First-principles data

Task: estimate the HSE06 result for the (10-11) surface of Mg3Ni2In2 [R-3m] (11.5 Å film).
Answer: near-Fermi-level density of states (DOS, window half-width ≈ 0.2 eV) 0.349 states/eV per atom

Q: What does vdW-DF-cx give for LaIrRhAs2 [P4/nmm]?
A: The near-Fermi-level density of states (DOS, window half-width ≈ 0.2 eV) is 0.704 states/eV per atom.

Task: estimate the r2SCAN-L result for the (001) V3B3C surface [Cmcm] (d_slab = 7.4 Å).
Answer: near-Fermi-level density of states (DOS, window half-width ≈ 0.2 eV) 0.546 states/eV per atom

Q: What does LDA give for Pt2CuIn [I4/mmm]?
A: The near-Fermi-level density of states (DOS, window half-width ≈ 0.2 eV) is 0.281 states/eV per atom and the Fermi velocity averaged over the Fermi surface is 9.439 10⁵ m/s.

Q: What does WC give for the (110) HfTiTaPd surface [P4mm] (d_slab = 11.4 Å)?
A: The near-Fermi-level density of states (DOS, window half-width ≈ 0.2 eV) is 1.182 states/eV per atom.

Task: estimate the r²SCAN result for the (100) Cu5Ge surface [Cmmm] (d_slab = 3.6 Å) (remark: doubtful).
Answer: near-Fermi-level density of states (DOS, window half-width ≈ 0.2 eV) 0.379 states/eV per atom

Q: What does r²SCAN give for a (001) film of Ca2In2Bi3 (about 10 Å thick ({0001} on the underlying hexagonal axes))?
A: The near-Fermi-level density of states (DOS, window half-width ≈ 0.2 eV) is 0.439 states/eV per atom.

Task: estimate the LDA result for a film, in (001) orientation, of TiPtAu (film thickness ~8 Å, plane indexed on the ordered lattice, Cu replacing the outermost Au atoms).
Answer: near-Fermi-level density of states (DOS, window half-width ≈ 0.2 eV) 1.042 states/eV per atom

Task: estimate the optB88-vdW result for the (110) PtCuAl surface [F-43m] (d_slab = 8.2 Å).
Answer: near-Fermi-level density of states (DOS, window half-width ≈ 0.2 eV) 0.389 states/eV per atom

Task: estimate the r2SCAN+SOC result for Pt2AgZn2 [P4/mbm].
Answer: near-Fermi-level density of states (DOS, window half-width ≈ 0.2 eV) 0.260 states/eV per atom

Q: What does optB88-vdW give for a two-dimensional structure of NbSnSe4 [C2/m] (1-layer slab)?
A: The near-Fermi-level density of states (DOS, window half-width ≈ 0.2 eV) is 0.528 states/eV per atom.

Q: What does HSE06 give for the (101) W5Mo surface [P4/mmm] (d_slab = 12.0 Å)?
A: The near-Fermi-level density of states (DOS, window half-width ≈ 0.2 eV) is 0.496 states/eV per atom.

Task: estimate the HLE17 result for the (11-20) Ag2PdSn surface [P-6m2] (d_slab = 9.0 Å).
Answer: near-Fermi-level density of states (DOS, window half-width ≈ 0.2 eV) 0.393 states/eV per atom

Task: estimate the PBEsol result for Sc4Ir2Rh [R-3m].
Answer: near-Fermi-level density of states (DOS, window half-width ≈ 0.2 eV) 0.551 states/eV per atom, VRH shear modulus G 50.37 GPa, polycrystalline Young's modulus (Hill) 134.3 GPa, second-order elastic constant C11 201.1 GPa, second-order elastic constant C12 100.0 GPa and second-order elastic constant C13 106.8 GPa

Q: What does PBEsol give for the (010) surface of Au4Cu2Zn3 [C2/m] (7.6 Å film) (remark: doubtful)?
A: The near-Fermi-level density of states (DOS, window half-width ≈ 0.2 eV) is 0.336 states/eV per atom.

Task: estimate the PBEsol result for the (110) V5CoPt4 surface [P4/mmm] (d_slab = 3.8 Å).
Answer: near-Fermi-level density of states (DOS, window half-width ≈ 0.2 eV) 1.354 states/eV per atom

Task: estimate the rMGGAC result for LaNiGe3 [I4mm].
Answer: near-Fermi-level density of states (DOS, window half-width ≈ 0.2 eV) 0.228 states/eV per atom

Q: What does rVV10 give for a two-dimensional structure of NbFeSe2 [P2_1/c] (number of layers: 2)?
A: The near-Fermi-level density of states (DOS, window half-width ≈ 0.2 eV) is 0.508 states/eV per atom, the spin polarization around the Fermi energy is -3.94 % and the maximum local spin moment is 2.035 μ_B.

Task: estimate the MS-B86bl result for a sheet of Ta4WSe10 [Cm] (2 layers).
Answer: near-Fermi-level density of states (DOS, window half-width ≈ 0.2 eV) 0.483 states/eV per atom

Q: What does vdW-DF2 give for the (100) Ag3CuIn surface [Pnma] (d_slab = 13.9 Å) (remark: doubtful)?
A: The near-Fermi-level density of states (DOS, window half-width ≈ 0.2 eV) is 0.319 states/eV per atom.

Task: estimate the r²SCAN result for the (100) SrPd2InSi surface [P4/nmm] (d_slab = 6.5 Å).
Answer: near-Fermi-level density of states (DOS, window half-width ≈ 0.2 eV) 0.481 states/eV per atom

Task: estimate the r²SCAN result for Co3Cu5 [R-3m].
Answer: near-Fermi-level density of states (DOS, window half-width ≈ 0.2 eV) 0.464 states/eV per atom, spin polarization around the Fermi energy -40.90 % and maximum local spin moment 1.926 μ_B

Q: What does PBEsol give for Ir5Pt [Cmmm]?
A: The near-Fermi-level density of states (DOS, window half-width ≈ 0.2 eV) is 0.996 states/eV per atom, the VRH shear modulus G is 208.3 GPa, the polycrystalline Young's modulus (Hill) is 525.7 GPa, the polycrystalline Poisson's ratio ν (Hill average) is 0.262, the polycrystalline longitudinal sound velocity is 5.355 km s⁻¹ and the speed of sound (shear waves, polycrystal) is 3.042 km s⁻¹.

Q: What does HSE06 give for the (100) surface of Ti3InN [C2/m] (4.4 Å film)?
A: The near-Fermi-level density of states (DOS, window half-width ≈ 0.2 eV) is 0.552 states/eV per atom.